Calculated properties

- SrPtAu11 in P-1, Cu substituting for Au (next to 11 Au, 1 Pt and 1 Sr), 1 in 22: PBEsol energy of substitution 0.20 eV
- hexagonal V₄ZnGeC₂(112̄0) in P6̄m2, hexagonal, slab thickness = 4.4 Å: r²SCAN N(E) within ~0.2 eV of EF 0.490 states/eV per atom
- rhombohedral Mg₂Zn₅S₇ in R3m, rhombohedral, Li replacing Zn (LiZn) (site 5 of 5), on 1 of 15 sublattice sites: HSE06 calculated widest band gap in the vicinity of the Fermi level 3.388 eV, calculated highest occupied to lowest unoccupied eigenvalue gap 0.000 eV
- orthorhombic In₂GaP₃ in Pmm2, orthorhombic, neutral In antisite on the P site (InP) (site 1 of 4), 24-atom cell, μi = μi(pure element): PBEsol (remark: doubtful) defect formation energy 2.50 eV
- anticotunnite Li₂O: SCAN0 calculated widest band gap in the vicinity of the Fermi level 8.903 eV, calculated highest occupied to lowest unoccupied eigenvalue gap 8.903 eV; vs observed: Li2O (Fm-3m): band gap 8.0 eV (single crystal)
- monoclinic AsP₃ in Pm, monoclinic, sheet, layer count 3: SCAN+rVV10 (remark: doubtful) electron affinity (EA) 4.14 eV
- L12 Pt₃Sn, Y replacing Sn (YSn), on 1 of 8 sublattice sites: PBEsol N(E) within ~0.4 eV of EF 0.376 states/eV per atom
- tetragonal Zr₃PdHg₄ in I4/mmm, tetragonal: PBEsol formation enthalpy -0.23 eV per atom